Calculated properties

Task: estimate the r²SCAN+rVV10 result for a Cl atom (bonded to 2 Hf of the surface) of reacted SiCl4 (split into Cl3Si (on Hf and O) and Cl (on Hf)) on clean monoclinic HfO₂(001) surface (coverage 0.95 × 10¹⁴ cm⁻²) (remark: the surface is metastable, as it has a lower form; includes a rearrangement of the slab; other products may be lower).
Answer: closest Cl–Hf contact distance to the surface 2.58 Å, d_max(Cl–Hf_surf) 2.68 Å and vertical offset Δz from the highest non-H atom of the pre-adsorption surface 0.3 Å